* Nb2MoZn (#123), Cu-on-Zn substitution, x_Cu = 10%: r2SCAN meta-GGA near-Fermi-level density of states (DOS, window half-width ≈ 0.4 eV) 0.543 states/eV per atom
* Cd4ZnS4Te (Cm), neutral S vacancy (site 4 of 4), 30-atom cell, from the pure elements: r2SCAN+SOC (remark: doubtful: it includes the strain energy of another functional's geometry) ΔEf 3.41 eV